DFT results

With MACE-MPA-0 (machine-learned potential), we obtain for monoclinic LaNiAl (C2/m) (remark: without LO-TO splitting) a highest Γ-point phonon frequency of 287 1/cm.
With r²SCAN, we obtain for Nb7Cr (Cmmm) (remark: without LO-TO splitting) a highest Γ-point phonon frequency of 236 1/cm.
With GGA-PBEsol, we obtain for hexagonal NaCaAt₃ (P6₃/mmc) (remark: without LO-TO splitting) a highest Γ-point phonon frequency of 232 1/cm.
With GGA-PBEsol, we obtain for monoclinic Ba₂CdIn₂O₆ (C2/m) (remark: without LO-TO splitting) a highest Γ-point phonon frequency of 649 1/cm.
With MACE-MPA-0 (machine-learned potential), we obtain for HfNbCSn (P63mc) (remark: without LO-TO splitting) a highest Γ-point phonon frequency of 489 1/cm.
With r²SCAN, we obtain for CsZn4BiAs2 (P4/mmm) (+2% uniaxial strain along [001]) (remark: without LO-TO splitting) a highest Γ-point phonon frequency of 213 1/cm.
Calculations on cubic MgPtCuIn (F-43m) with PET-OMAD-S (machine-learned potential) (remark: without LO-TO splitting) yield a highest Γ-point phonon frequency of 257 1/cm.
With r²SCAN, we obtain for rhombohedral Sr₂RuGa (R3m) (-1.5% biaxial strain in the (0001) plane) (remark: without LO-TO splitting) a highest Γ-point phonon frequency of 266 1/cm.
Calculations on Cd2Zn4SeS5 (P1) (+3% uniaxial strain along [001]) with r²SCAN (remark: without LO-TO splitting) yield a highest Γ-point phonon frequency of 319 1/cm.
With r²SCAN, we obtain for CaAlNO (Pmc21) (remark: without LO-TO splitting) a highest Γ-point phonon frequency of 738 1/cm.
Calculations on tetragonal Cr₂Mn₃Al (P4/mmm) (at 10 GPa) with r²SCAN (remark: without LO-TO splitting) yield a highest Γ-point phonon frequency of 418 1/cm.
With r²SCAN, we obtain for cubic ScTiAl₄ (F-43m) (remark: without LO-TO splitting) a highest Γ-point phonon frequency of 523 1/cm.
With GGA-PBEsol, we obtain for cubic TaMo (Fd-3m) (remark: without LO-TO splitting) a highest Γ-point phonon frequency of 231 1/cm.
Calculations on tetragonal MnAgZnIn (P4mm) with GGA-PBEsol (remark: doubtful: it relaxed to a cell whose proportions differ from the given one's by over 8%; without LO-TO splitting) yield a highest Γ-point phonon frequency of 215 1/cm.
With PET-OMat-S (machine-learned potential), we obtain for cubic MgHfNiZn (F-43m) (on the lattice of MgHfPtZn) (remark: without LO-TO splitting) a highest Γ-point phonon frequency of 242 1/cm.
With GGA-PBEsol, we obtain for Ca4Pd4ZnHg (C2/m) (remark: without LO-TO splitting) a highest Γ-point phonon frequency of 221 1/cm.